[r²SCAN] rhombohedral CaPt8Sc3 [#160]: Sc 3d PDOS per atom integrated over occupied states = 1.8, occupied Sc 3d band center relative to the Fermi level = -2.56 eV, Pt 5d PDOS per atom integrated over occupied states = 9.0, occupied Pt 5d band center relative to the Fermi level = -3.70 eV
[r²SCAN] Y3O3Se [R-3]: average Bader volume per Y atom = 15.2 Å^3, average Bader volume per O atom = 15.0 Å^3, average Bader volume per Se atom = 31.4 Å^3
[r²SCAN] monoclinic Mg3N6PuZr2 [#12]: Pu-site μ_spin magnitude (incl. SOC) = 3.38 Bohr magnetons, total spin moment (SOC included) = 3.85 μB per formula unit
[r²SCAN] monoclinic BaCr4S7 [#14]: B/G = 1.76, longitudinal wave speed cL = 5.19 km s⁻¹, transverse acoustic velocity = 2.95 km s⁻¹, average speed of sound = 3.28 km s⁻¹, T_Debye = 365 K, κL,min = 0.86 W m⁻¹ K⁻¹
[r²SCAN] monoclinic Ag6Ba2InMg [#12]: bare conduction-electron plasma energy Ep = 3.18 eV, lowest principal unscreened plasma frequency = 2.50 eV, energy of the lowest-lying plasmon = 8.05 eV, Q_LSP (−ε′/ε″) at 633 nm = 1.0, solar energy absorption of an opaque layer = 31 %, visible transmittance T_vis at a film thickness of 10 nm = 40 %
[r²SCAN] tetragonal CrPt6Zr [#123]: calculated SOC-corrected band gap = 0.00 eV
[r²SCAN] rhombohedral CoNi2PdSc4 [#166]: bulk elastic modulus = 111 GPa
[r²SCAN+rVV10] triclinic C5H10N3O4P [#2]: average Bader charge of C = 0.56 e, average Bader charge of H = 0.34 e, average Bader charge of P = 3.87 e, average Bader charge of O = -1.51 e, average Bader charge of N = -1.34 e
[r²SCAN+U] rhombohedral CrMn2O6Ta [#146]: principal component of the electric field gradient at the chromium site = -0.015 ×10²¹ V/m², ηQ(Cr) = 0.00, unsigned quadrupole coupling constant (QCC) of Cr = 0.055 MHz, highest pure quadrupole resonance frequency of chromium = 0.028 MHz, principal component of the electric field gradient at the tantalum site = 0.78 ×10²¹ V/m², ηQ(Ta) = 0.00
[r²SCAN] orthorhombic CrPd6Zn5 [#65]: formation enthalpy = -0.51 eV per atom
[r²SCAN+rVV10] KAmSiS4 [P21]: onset of opposite-spin states below the top of the valence band = 0.70 eV, energy separation between the spin-up and spin-down conduction band minima = 2.63 eV
[r²SCAN] tetragonal CeOPbS2 [#129]: volume = 21.5 Å³ per atom
[r²SCAN+rVV10] SnAs [I4mm]: density of states at the Fermi level = 0.25 per eV per atom
[r²SCAN+rVV10] trigonal CeCl2GeY [#156]: formation enthalpy = -1.92 eV per atom
[r²SCAN+U] triclinic FeLa2MnO6 [#2]: formation energy relative to the convex hull = 44 meV atom⁻¹, mass per unit volume = 6.74 g/cm3
[r²SCAN] tetragonal Au2Ho2In [#127]: Au–Au nearest-neighbor distance = 2.88 Å, Ho–Au nearest-neighbor distance = 2.91 Å, Au–In nearest-neighbor distance = 3.10 Å